{"compound": "(100) ordered MgS0.2Te0.8 surface", "space_group": "I-4m2", "system": "d_slab = 9.0 Å", "method": "DFT-PBEsol", "remark": "doubtful: the cells may differ in a second way, such as a distortion that only some of them made, so their differences needn't come from the stated change", "calculated direct gap Eg,dir [eV]": 2.375}
{"compound": "Fe2Hf3Si4", "space_group": "C2/m", "system": "neutral Fe-on-Si antisite (next to 1 Fe and 2 Si), 36-atom cell", "method": "DFT-HSE06", "remark": "doubtful: the cells may be in different spin or electronic states, so their differences needn't come from the stated change", "electronic DOS in a window of about ±0.4 eV centered on the Fermi energy [states/eV per atom]": 0.333, "net magnetic moment of the simulation cell (spin only) [μ_B]": 15.58}
{"compound": "CsAsF4", "space_group": "C2", "system": "(100) surface, 7.6 Å film", "method": "r2SCAN-L", "remark": "doubtful: it includes the strain energy of another functional's geometry", "surface energy γ [J m-2]": 0.10}
{"compound": "(110) PdCoTi2 surface", "space_group": "P4/mmm", "system": "d_slab = 9.9 Å", "method": "DFT-r2SCAN", "remark": "doubtful", "net magnetization [μ_B/atom]": 0.07}
{"compound": "Ge5Si2C9", "space_group": "Pm", "system": "Ge_{i}^{×}, 32 atoms per supercell", "method": "DFT-HSE06", "electronic DOS in a window of about ±0.4 eV centered on the Fermi energy [states/eV per atom]": 0.092}
{"compound": "(100) Al2InSb3 surface", "space_group": "C2", "system": "d_slab = 6.7 Å", "method": "DFT-r2SCAN", "ionisation energy [eV]": 5.02}
{"compound": "NiCoRu", "space_group": "I4mm", "method": "r2SCAN+rVV10", "remark": "doubtful", "net magnetization [μ_B/atom]": 1.01}
{"compound": "Cu3AsS4", "space_group": "P-43m", "system": "Sn_{Cu}, 1/12 substitution", "method": "DFT (LDA)", "electronic DOS in a window of about ±0.4 eV centered on the Fermi energy [states/eV per atom]": 0.413}
{"compound": "(010) orthorhombic NiGe surface", "system": "d_slab = 6.9 Å", "method": "r2SCAN+rVV10", "work function φ [eV]": 4.70}
{"compound": "Mg2PdGa3", "space_group": "P63/mmc", "system": "(10-10) surface, 9.0 Å film", "method": "DFT-HSE06", "remark": "doubtful: it includes the strain energy of another functional's geometry", "surface energy γ [J m-2]": 0.72}
{"compound": "K3InP2", "space_group": "C2/c", "method": "DFT-r2SCAN", "lattice parameter along the a axis [Å]": 10.26, "b-axis length [Å]": 14.50, "unit-cell parameter c [Å]": 6.802}
{"compound": "CaK2Br4", "space_group": "C2/m", "method": "DFT-r2SCAN", "remark": "doubtful", "electron effective mass m* [m_e]": 0.39}
{"compound": "TaNbIn", "space_group": "I4mm", "system": "(100) surface, 3.5 Å film", "method": "DFT-PBEsol", "electronic DOS in a window of about ±0.2 eV centered on the Fermi energy [states/eV per atom]": 1.623}
{"compound": "D03 Ta3W", "space_group": "Fm-3m", "system": "(110) surface, 4.6 Å film", "method": "HSE12", "electronic DOS in a window of about ±0.2 eV centered on the Fermi energy [states/eV per atom]": 0.904}
{"compound": "GaAl4As2Sb3", "space_group": "P1", "system": "neutral Sb vacancy (next to 4 Al), 40-atom cell, from the pure elements", "method": "AM05", "remark": "doubtful: it includes the strain energy of another functional's geometry", "energy of formation [eV]": 3.21}
{"compound": "Ta2BaO6", "space_group": "C2/m", "method": "SG4", "average electronic part of the relative permittivity": 3.884, "polarization-averaged long-wavelength refractive index": 1.971}
{"compound": "(100) Mn2LaGeSi surface", "space_group": "I4mm", "system": "d_slab = 6.0 Å", "method": "PBEsol+DMFT", "largest local d moment surviving at long times in the paramagnet [μ_B]": 3.003, "largest instantaneous d-shell magnetic moment [μ_B]": 3.262}
{"compound": "ordered Mg7In0.5Ga0.5", "space_group": "P4/mmm", "system": "Va_{Mg}^{×} (site 3 of 5), 64-atom supercell, referenced to the pure elements", "method": "DFT-HSE06", "remark": "doubtful: it includes the strain energy of another functional's geometry", "energy of formation [eV]": 0.51}
{"compound": "CdKRbCsF5", "space_group": "Imm2", "method": "DFT-r2SCAN", "Voigt–Reuss–Hill shear modulus [GPa]": 15.71, "VRH-averaged elastic modulus E [GPa]": 41.43, "mixing energy relative to CsK2CdF5 and CsRb2CdF5 in the Immm structure [meV per atom]": 3.098, "ν_VRH": 0.319, "speed of sound (longitudinal, polycrystalline) [km s⁻¹]": 3.734, "polycrystalline transverse sound velocity [km s⁻¹]": 1.926}
{"compound": "CaCu3SiGe3O12", "space_group": "R-3", "method": "PBEsol+U", "remark": "doubtful: it includes the strain energy of another functional's geometry", "mixing energy relative to CaCu3Ge4O12 and CaCu3Si4O12 in the Im-3 structure [meV per atom]": 8.116}
{"compound": "(100) PtRh2 surface", "space_group": "I4/mmm", "system": "d_slab = 6.8 Å", "method": "WC", "remark": "doubtful: it includes the strain energy of another functional's geometry", "surface energy γ [J m-2]": 2.74}
{"compound": "ordered Mg0.25Cd0.5Zn0.25O", "space_group": "Cm", "system": "Va_{Cd}^{×} (site 4 of 4), 32 atoms per supercell", "method": "DFT-r2SCAN", "avg. 1NN radial relaxation around the defect (+ outward, − inward) [Å]": 0.096, "max. displacement of host atoms [Å]": 0.189}
{"compound": "Al4CuPd3La2", "space_group": "P-4m2", "system": "Li_{Pd} (4-fold site), 1/12 substitution", "method": "DFT-HSE06", "electronic DOS in a window of about ±0.4 eV centered on the Fermi energy [states/eV per atom]": 0.594}
{"compound": "ordered Ga0.5Al0.5Te0.5Se0.5", "space_group": "P3m1", "system": "Se_{Ga}^{×} (next to 1 Al and 3 Te), 48-atom supercell, referenced to the pure elements", "method": "r2SCAN+D3(BJ)", "energy of formation [eV]": 1.80}